Calculated properties

| crystal | space group | system | theory | remark | result |
|---|---|---|---|---|---|
| Ni7GaAs2 | I4/mmm | - | PET-OMat-S (machine-learned potential) | without LO-TO splitting | highest zone-center phonon frequency 285 cm-1 |
| Sc6Sb5Te | C2/m, #12 | (010) surface plane, 18.5 Å thick | DFT-r2SCAN | - | mean distance to the nearest neighbour 2.891 Å; distance between the film's outermost nuclei 16.99 Å; shortest distance between two atoms 2.798 Å |
| BeCd4Se2S3 | C2, #5 | - | WC | - | theoretical band gap 1.09 eV |
| intermetallic Ru6Pt | R-3m, #166 | - | DFT-PBEsol | - | formation energy 0.09 eV/atom |
| copper tin bromide (Cu2SnBr6) | - | 2D form | GAM | - | ionization energy 5.82 eV |
| CoPS3 | C2/m, #12 | - | r2SCAN+rVV10 | - | mean spacing of the layers 6.119 Å |
| MnP-type NiSi | Pnma, #62 | (001) surface plane, 13.8 Å thick | HSEsol | - | density of states within about 0.2 eV of the Fermi level 0.260 states/eV per atom |
| ordered In0.25Al0.75As0.5P0.5 | Pmm2, #25 | - | DFT-PBEsol | - | volume 22.8 Å³/atom |
| Ta | P63/mmc, #194 | substitutional zirconium (16-fold site), 1 in every 36 substituted | DFT-HSE06 | - | density of states within about 0.4 eV of the Fermi level 0.658 states/eV per atom |
| intermetallic Co3PdNi2 | P3m1, #156 | (11-20) surface plane, 7.6 Å thick | SOGGA | - | work function 4.46 eV |
| intermetallic LaPtSn2 | P21/m, #11 | aluminum on the tin site (site 1 of 3), 1 in every 16 substituted | DFT-r2SCAN | - | substitution energy -0.27 eV |
| RhPtNiAl3 | P4mm | (110) surface, 4.1 Å film | DFT-PBEsol | - | surface energy 1.81 J/m2 |